First-principles data

Within r²SCAN, tetragonal ScCu2Al2 [I4/mmm, No. 139] is found to have an unscreened Drude plasma energy of 5.73 eV, an unscreened plasma energy (minimum over polarisation directions) of 5.10 eV, a lowest plasmon energy of 14.78 eV, a LSPR quality factor −ε′/ε″ (λ = 633 nm) of 0.46, a fraction of incident sunlight absorbed by an opaque specimen of 36 % and a light transmittance τv of a 10 nm layer of 44 %. Within r²SCAN, hexagonal TiPdGe [P-62m, No. 189] is found to have a CIELAB lightness of 76, a redness (a*) of -3, a CIELAB b* of 2 and a CIELAB chroma of 4. Within r2SCAN+rVV10, monoclinic Ac4B4Br5 [C2/m, No. 12] is found to have an orbital-resolved DOS at EF for Ac 6d (eV⁻¹ per Ac atom) of 0.057, an orbital-resolved DOS at EF for Ac 5f (eV⁻¹ per Ac atom) of 0.013, an orbital-resolved DOS at EF for B 2p (eV⁻¹ per B atom) of 0.039 and an orbital-resolved DOS at EF for Br 4p (eV⁻¹ per Br atom) of 0.002. Within r²SCAN, ziesite (copper(II) pyrovanadate) is found to have an elastic constant C44 of 59.2 GPa, an elastic constant C55 of 37.7 GPa, an elastic constant C66 of 17.6 GPa, an elastic constant C15 of -4.1 GPa, an elastic constant C25 of -12.9 GPa and an elastic constant C35 of -40.9 GPa. monoclinic PbCuIrO5 [C2/m, No. 12] was studied in r2SCAN+U, where its heat of formation equals -1.01 eV per atom. Within r²SCAN, tetragonal ScHf2Al2 [P4/mbm, No. 127] is found to have an abs. cross section per particle volume (small sphere in water, 400–700 nm) of 19 μm²/μm³ and an abs. cross section per particle volume (small sphere in water, 700–1350 nm) of 6.3 μm²/μm³. Within r²SCAN, rhombohedral Sc4IrCu2Al [R-3m, No. 166] is found to have a per-atom electron population of the occupied Al(3p) states of 2.8 and a centre of gravity of the occupied Al 3p states with respect to the Fermi energy of -2.26 eV. Within r²SCAN, tetragonal CrMnRu4Ga2 [P4/mmm, No. 123] is found to have a shear modulus μ of 118 GPa, a Young's modulus of 302 GPa, a Poisson's ratio of 0.27, a density ρ of 10.2 g/cm^3, an incompressibility K of 222 GPa and a universal elastic anisotropy index of 0.47.